DFT results

As measured, Tl2Mn2O7 (Fd-3m) has a saturation moment per atom of 0.498 μB (pyrochlore). When Tl2Mn2O7 [Fd-3m] is calculated with HSE06, the net magnetic moment μ is 0.55 μB/atom.
We ran r²SCAN+D4 on Lu2OSI2 [P21/m] and found that its net magnetic moment μ is 0.00 μB/atom.
We ran r²SCAN+rVV10 on rhombohedral TiGeF6 [R-3] and found that its net magnetic moment μ is 0.00 μB/atom.
When tetragonal BaTlI3 [P4/nmm] is calculated with r²SCAN+rVV10, the net magnetic moment μ is 0.00 μB/atom.
When monoclinic ZrMgAc2O6 [P21/c] is calculated with r2SCAN, the net magnetic moment μ is 0.00 μB/atom.
We ran r2SCAN on hexagonal BeErSi [P63/mmc] (remark: 4f moments left out) and found that its net magnetic moment μ is 0.00 μB/atom.
When BiInSe [R-3m] is calculated with r²SCAN+rVV10, the net magnetic moment μ is 0.00 μB/atom.
We ran r2SCAN on orthorhombic RhCa2Sr [Pnma] and found that its net magnetic moment μ is 0.00 μB/atom.
When trigonal Al2RhLi3 [P-3m1] is calculated with r2SCAN, the net magnetic moment μ is 0.00 μB/atom.
When AgZnMoO4(OH) [Pnma] is calculated with r²SCAN+rVV10, the net magnetic moment μ is 0.00 μB/atom.
When orthorhombic AuLa2 [Cmcm] is calculated with r2SCAN, the net magnetic moment μ is 0.00 μB/atom.
We ran r2SCAN on tetragonal MoSc2 [I4/mmm] and found that its net magnetic moment μ is 0.00 μB/atom.
When hexagonal Be3Pt2Dy [P6/mmm] is calculated with r2SCAN (remark: 4f moments left out), the net magnetic moment μ is 0.00 μB/atom.
We ran r2SCAN on trigonal Ag2CsHS2 [P3m1] and found that its net magnetic moment μ is 0.00 μB/atom.
When tetragonal K2SeBr2Cl4 [I4/m] is calculated with r²SCAN+rVV10, the net magnetic moment μ is 0.00 μB/atom.
When tetragonal SnLu2O2 [I4/mmm] is calculated with r²SCAN+rVV10, the net magnetic moment μ is 0.00 μB/atom.
When hexagonal GaRhTi [P63/mmc] is calculated with r²SCAN+rVV10, the net magnetic moment μ is 0.00 μB/atom.
We ran r2SCAN on RuPSe [P21/c] and found that its net magnetic moment μ is 0.00 μB/atom.
We ran r2SCAN on tetragonal Y2NdO3Br3 [P4/nmm] (remark: 4f moments left out) and found that its net magnetic moment μ is 0.00 μB/atom.
We ran r2SCAN on orthorhombic BePtSc [Cmcm] and found that its net magnetic moment μ is 0.00 μB/atom.
When Li2HCl [R-3m] is calculated with r2SCAN, the net magnetic moment μ is 0.00 μB/atom.
When hexagonal TcRe3 [P63/mmc] is calculated with LDA, the net magnetic moment μ is 0.00 μB/atom.
We ran r2SCAN on tetragonal Fe2V [I4/mmm] and found that its net magnetic moment μ is 1.13 μB/atom.
When triclinic LiCu5BeBF16 [P-1] is calculated with r²SCAN+rVV10, the net magnetic moment μ is 0.00 μB/atom.